First-principles data

amorphous Ga-Zn oxide (Ga:Zn = 1:1), Zn atom (neighbours O at 1.97, 2.03 and 2.14 Å; H at 1.55 Å; nearest metal Ga at 2.90 Å; 1.55 Å from the defect) at interstitial H (charge -1; as H on metal; nearest metals Zn at 1.6 Å, Zn at 2.2 Å, Zn at 2.4 Å, Zn at 2.8 Å and Ga at 2.8 Å) by LAK ΔSCF on r2SCAN geometries (remark: not checked against measurements; a learned potential made the glass; usually not the lowest form at this charge; includes a lasting rearrangement of the glass; without the cell's charged background, about 0.2 eV higher per unit of positive charge) → Zn 2p binding energy relative to the average for zinc in the defect-free film 0.38 eV
amorphous Ga-Zn oxide (Ga:Zn = 1:2), Zn atom (neighbours O at 1.92, 2.01 and 2.02 Å; H at 1.60 Å; nearest metal Zn at 2.80 Å; 1.6 Å from the defect) at interstitial H (charge -1; as H on metal; nearest metals Zn at 1.6 Å, Zn at 1.7 Å, Ga at 2.7 Å, Zn at 3.0 Å and Ga at 3.5 Å) by HSE06 ΔSCF on r2SCAN geometries (remark: not checked against measurements; a learned potential made the glass; usually not the lowest form at this charge; includes a lasting rearrangement of the glass; without the cell's charged background, about 0.2 eV higher per unit of positive charge) → Zn 2p binding energy relative to the average for zinc in the defect-free film 0.19 eV
amorphous gallium zinc oxide with an atomic Ga:Zn ratio of 2:1, Zn atom (neighbours O at 1.91, 1.96, 1.98 and 2.14 Å; nearest metal Ga at 3.17 Å; 2.46 Å from the defect) at interstitial H (charge +1; as a hydroxyl; nearest metals Ga at 2.4 Å, Zn at 2.5 Å, Zn at 2.6 Å, Ga at 2.8 Å and Ga at 3.1 Å) by LAK ΔSCF on r2SCAN geometries (remark: not checked against measurements; a learned potential made the glass; without the cell's charged background, about 0.2 eV higher per unit of positive charge) → Zn 2p binding energy relative to the average for zinc in the defect-free film 0.63 eV
amorphous indium zinc oxide with an atomic In:Zn ratio of 1:1, Zn atom (neighbours O at 1.87, 1.87 and 1.93 Å; nearest metal In at 3.04 Å; 2.4 Å from the defect) at an O vacancy (charge +2; the missing O was bonded to 2 In and 2 Zn; nearest metals Zn at 2.4 Å, In at 2.5 Å, Zn at 2.7 Å, In at 2.8 Å and Zn at 2.9 Å) by LAK ΔSCF on r2SCAN geometries (remark: not checked against measurements; a learned potential made the glass; without the cell's charged background, about 0.2 eV higher per unit of positive charge) → Zn 2p binding energy relative to the average for zinc in the defect-free film 0.93 eV
amorphous In-Zn oxide (In:Zn = 1:5), Zn atom (neighbours O at 1.93, 1.98, 2.00 and 2.06 Å; nearest metal Zn at 2.76 Å), defect-free, quenched sample 5 by LAK ΔSCF on r2SCAN geometries (remark: not checked against measurements; a learned potential made the glass) → Zn 2p binding energy relative to the average for zinc in the defect-free film -0.07 eV
amorphous InGaZnO4, Zn atom (neighbours O at 1.93, 1.96, 1.99 and 2.04 Å; nearest metal Ga at 2.97 Å; 2.04 Å from the defect) at an O vacancy (charge +2; the missing O was bonded to 1 In and 2 Zn; nearest metals Zn at 2.0 Å, In at 2.2 Å, Zn at 2.4 Å, Ga at 2.7 Å and Ga at 2.7 Å) by r2SCAN ΔSCF (remark: not checked against measurements; a learned potential made the glass; without the cell's charged background, about 0.2 eV higher per unit of positive charge) → Zn 2p binding energy relative to the average for zinc in the defect-free film 0.01 eV
amorphous gallium zinc oxide with an atomic Ga:Zn ratio of 1:5, Zn atom (neighbours O at 1.93, 1.95 and 2.03 Å; H at 1.64 Å; nearest metal Zn at 2.58 Å; 1.64 Å from the defect) at interstitial H (charge -1; as H on metal; nearest metals Zn at 1.6 Å, Zn at 1.7 Å, Zn at 3.1 Å, Zn at 3.5 Å and Ga at 3.5 Å) by r2SCAN ΔSCF (remark: not checked against measurements; a learned potential made the glass; usually not the lowest form at this charge; includes a lasting rearrangement of the glass; without the cell's charged background, about 0.2 eV higher per unit of positive charge) → Zn 2p binding energy relative to the average for zinc in the defect-free film 0.03 eV